DFT results

DFT-HSE06 gives tantalum pentoxide [C2/m] (under biaxial strain of +2% in the (100) plane) a computed band gap of 4.15 eV. In experiments on unstrained Ta2O5 (phase not stated), the band gap is 4.0 eV (approximate).
GW (G0W0@r²SCAN) predicts that GaAuScLi [F-43m] has a computed band gap of 0.65 eV.
DD-r²SCANH predicts that YFCl2 [C2/c] has a computed band gap of 7.81 eV.
DFT-HSE06 predicts that CdNaCsS2 [I-4m2] has a computed band gap of 2.79 eV.